Computed values

derived from the RPA on formation and cohesion (on PBEsol's orbitals) predicts that CsCl-type BeNi has a gravimetric heat of formation (RPA, exothermic positive) of 1.242 kJ/g.
derived from the RPA on formation and cohesion (on PBEsol's orbitals) gives YSi [No. 62] a gravimetric heat of formation (RPA, exothermic positive) of 1.476 kJ/g.
derived from the RPA on formation and cohesion (on PBEsol's orbitals) gives FeSi-type RhSi a gravimetric heat of formation (RPA, exothermic positive) of 1.115 kJ/g.
derived from the RPA on formation and cohesion (on PBEsol's orbitals) gives Ni2YSi2 [No. 129] a gravimetric heat of formation (RPA, exothermic positive) of 1.486 kJ/g.
derived from the RPA on formation and cohesion (on PBEsol's orbitals) predicts that NiYSi2 [No. 63] has a gravimetric heat of formation (RPA, exothermic positive) of 1.550 kJ/g.
derived from the RPA on formation and cohesion (on PBEsol's orbitals) gives Heusler AlZrNi2 a gravimetric heat of formation (RPA, exothermic positive) of 0.959 kJ/g.